trigonal OSr<sub>3</sub>Te<sub>2</sub> (space group P-3m1, No. 164)
functional: DD-RSH-CAM
calculated bandgap: 2.43 eV

tetragonal CIn<sub>4</sub>N<sub>2</sub>O (space group I-42m, No. 121)
functional: PBEsol
remark: metallic, and in good metals electrons carry most of the heat; the lattice part leaves out scattering by electrons, so may be too high
lowest zone-centre optic mode frequency (negative when imaginary): 106.0 1/cm
Tr(κ<sub>L</sub>)/3 at 300 K: 48.62 W/mK
phonon thermal conductivity κ<sub>ph</sub> in the plane normal to c at 300 K: 49.48 W/mK
lattice thermal conductivity κ<sub>L</sub> along c at 300 K: 46.90 W/mK
average lattice thermal conductivity of the isotopically pure crystal at 300 K: 48.92 W/mK

trigonal Au<sub>2</sub>MgYZn<sub>2</sub> (space group P-3m1, No. 164)
functional: PET-OMat-S (machine-learned potential)
G<sub>VRH</sub>: 30.87 GPa
Hill-averaged Young's modulus: 81.78 GPa
elastic modulus C<sub>11</sub>: 147.1 GPa
elastic modulus C<sub>12</sub>: 80.20 GPa
elastic modulus C<sub>13</sub>: 47.28 GPa
elastic modulus C<sub>33</sub>: 91.40 GPa

monoclinic Bi<sub>3</sub>In<sub>6</sub>Pt (space group Cm, No. 8)
functional: HSE06
atomic volume: 28.8 Å^3/atom